TaSe₄ [#124], (110) facet, 12.5 Å thick film by HSE (remark: doubtful) -> WF 4.01 eV
HfAuIn [#139], (110) facet, 7.2 Å thick film by GGA-PBEsol -> WF 4.23 eV
Nb₅Se₂ [#139], atomically thin sheet, 1 monolayer by rVV10 -> WF 4.22 eV
Ti₅Ni₃ [#123], (110) facet, 8.4 Å thick film by DFT-LDA -> WF 3.93 eV
Ba₃Cu₂O₆ [#139], (101) facet, 11.5 Å thick film by vdW-DF-cx -> WF 4.29 eV
Sr₃Mg₂Au₃Sn [#38], (010) facet, 13.5 Å thick film by N12 -> WF 2.51 eV
YbAuSb [P63mc], (10-10) surface, 16.1 Å film by r²SCAN -> WF 4.18 eV
TiCo3 [P63/mmc], (10-10) surface, 10.9 Å film by GGA-PBEsol -> WF 4.77 eV
Au2Ag3 [Immm], (001) surface, 21.5 Å film by DFT-LDA -> WF 4.54 eV
Au₃Ag₂Zn₂ [#12], (001) facet, 18.9 Å thick film by GGA-PBEsol -> WF 4.72 eV
BaPb₃ [#166], (0001) facet, 14.2 Å thick film by optB88-vdW -> WF 3.42 eV
L10 CoNi [P4/mmm], (110) surface, 6.9 Å film by DFT-LDA -> WF 5.12 eV